r2SCAN predicts that tetragonal MnFe3PtNi3 in P4mm, #99 has a unit-cell parameter a of 2.660 Å, a unit cell dimension c of 13.81 Å, a ρ of 10.09 g/cm³, a mean nearest-neighbour distance of 2.523 Å and a minimum nearest-neighbour distance of 2.487 Å.
r2SCAN gives monoclinic MgZn3S2Se2 in Pm, #6 a unit-cell parameter a of 5.572 Å, a cell length b of 3.944 Å and a unit cell dimension c of 7.953 Å.
r2SCAN predicts that the point defect Hf_Zr in orthorhombic ZrAgZnSn in Pmmm, #47 (sublattice concentration 1/8) has a unit-cell parameter a of 4.112 Å, a cell length b of 4.222 Å, a unit cell dimension c of 4.386 Å, an average bond length at the dopant site (12 nearest neighbors) of 2.987 Å and a relative change in volume per atom of -0.223 %.
r2SCAN+rVV10 gives Pb substituting for Bi (site 2 of 2) in SiBi4Te7 in P-3m1 (25% Pb) a unit-cell parameter a of 4.309 Å, a unit cell dimension c of 24.18 Å, an average bond length at the dopant site (6 nearest neighbors) of 3.190 Å and a relative change in volume per atom of -2.082 %.
r2SCAN predicts that La substituting for Sr (site 2 of 2) in Sr3NbAl2O9 in P-3m1 (11.1% La) has a unit-cell parameter a of 5.456 Å, a unit cell dimension c of 6.714 Å, an average bond length at the dopant site (12 nearest neighbors) of 2.698 Å and a relative change in volume per atom of -0.019 %.
r2SCAN predicts that tetragonal Sc4RuZn in P4/mmm, #123 has a unit-cell parameter a of 3.264 Å, a unit cell dimension c of 11.45 Å, a ρ of 4.714 g/cm³, a mean nearest-neighbour distance of 2.795 Å and a minimum nearest-neighbour distance of 2.754 Å.
r2SCAN gives Br substituting for Pb (site 2 of 2) in Pb3O4 in Pbam (1 in 12) a unit-cell parameter a of 6.625 Å, a cell length b of 10.20 Å, a unit cell dimension c of 3.460 Å, an average bond length at the dopant site (6 nearest neighbors) of 2.975 Å and a relative change in volume per atom of -2.011 %.
PBEsol gives the point defect Cr_Mn (next to 6 Co and 6 Mn) in trigonal MnFe2Co2 in P3m1, #156 (doped with 25% chromium) a unit-cell parameter a of 2.440 Å, a unit cell dimension c of 19.46 Å, an average bond length at the dopant site (12 nearest neighbors) of 2.437 Å and a relative change in volume per atom of 0.471 %.